Simulation summary

PBEsol with a finer k-mesh on r2SCAN+rVV10 geometries gives a capacitor at V = 0 (film: wurtzite Al₀.₆₇Sc₀.₃₃N (0001), both electrodes: TiN (111) with Ti termination) (8 cation planes thick, ordered alloy with zigzag chains of the rarer cation, rock-salt TiN strained to fit the film, abrupt single-domain model, polarized from bottom to top, with one added N atom in the layer of cation plane 5 from the bottom, one per 55 Å², neutral cell) (remark: not checked against measurements; the electrode is strained by up to 5.6%) an uncorrected formation energy of the extra N referenced to N₂ at 0 K of 2.33 eV.